First-principles data

Task: estimate the rev-vdW-DF2 result for tetragonal WSi₂(112) slab, Si-terminated, with adsorbed atomic B (remark: an adsorbed atom has sunk below the surface).
Answer: shortest bond from adsorbate B to surface Si 2.01 Å and shortest bond from adsorbate B to surface W 2.45 Å